Computed values

cubic Sr2RuH6 (Fm-3m, #225) | DFT (r2SCAN) | density: 4.29 g/cm³ | energy above competing phases: -260 meV/atom | cohesive energy: 3.36 eV/atom [experimental value: density 4.25 g/cm³ (fluorite-type metal lattice)]
Ca3VAs3 (Pnma) | r²SCAN+rVV10 | net moment: 0.3 μB per atom
orthorhombic TbPdGa (Pnma, #62) | DFT (r2SCAN) | volume: 20 Å³ per atom
monoclinic Rb3BO4 (P21/c, #14) | hybrid DFT (HSE06) | energy of formation: -1.6 eV per atom
trigonal CoFeV5N7 (P3m1, #156), neutral nitrogen vacancy defect | DFT (r2SCAN) | change of the net moment by a vacancy: 2.11 μB
rhombohedral Ga12Al11ReN24 (R3, #146) | DFT (r2SCAN) | density: 5.21 g/cm³ | energy above competing phases: 95 meV/atom | cohesive energy: 5.07 eV/atom
orthorhombic Zr2N2Po (Pnma, #62) | r²SCAN+rVV10 | bulk modulus: 106 GPa
monoclinic La4Si2PO8Cl (P21/m, #11) | r²SCAN+rVV10 | shear modulus: 49 GPa | Young's modulus: 124 GPa
orthorhombic Ni3SnGe2 (Immm, #71), slab: large | RPBE (remark: +0.93 eV and +0.92 eV on other faces) | adsorption energy of H less that of Cl by RPBE: 0.29 eV
Fe6AlSi (Fm-3m) | DFT (r2SCAN) | shear modulus: 71 GPa | Young's modulus: 186 GPa
monoclinic CuSe2O6 (Cc, #9) | r²SCAN+U+rVV10 | volume: 15 Å³ per atom
CsLiMg3(BF4)8 (P-1) | DFT (r2SCAN) | bulk modulus: 5 GPa
orthorhombic RbHgF3 (Pnma, #62) | hybrid DFT (HSE06) | net moment: 0.0 μB per atom
orthorhombic Y2ScTiGe2 (Cmcm, #63) | DFT (r2SCAN) | shear modulus: 55 GPa | Young's modulus: 134 GPa
tetragonal K3Na2In4I9 (I4/mmm, #139) | r²SCAN+rVV10 | density: 4.08 g/cm³ | energy above competing phases: 38 meV/atom | cohesive energy: 2.68 eV/atom
tetragonal NdNiSb2(101) (P4/nmm, #129) | RPBE | adsorption energy of O by RPBE: -0.85 eV